Calculated properties

| crystal | functional | remark | result |
|---|---|---|---|
| MgCu2-type YPt2(100)/cubic BeS(100) interface | r²SCAN+rVV10 | this method failed a lab check: work of separation | ideal work of separation 2.08 J/m2 |
| antifluorite Ir2P(110)/orthorhombic ZnAs(010) interface | r²SCAN+rVV10 | this method failed a lab check: work of separation | ideal work of separation 2.20 J/m2 |
| orthorhombic InI(010)/tetragonal BaHfN2(001) interface | r²SCAN+rVV10 | - | ideal work of separation 0.65 J/m2; shortest interatomic distance across the interface 2.22 Å; interface dipole 1.58 eV |
| β-DyH2(110)/inverse perovskite Ti3InN(110) interface | r²SCAN+rVV10 | - | ideal work of separation 2.56 J/m2; shortest interatomic distance across the interface 1.85 Å; Φ(DyH2) − Φ(Ti3InN) -1.38 eV |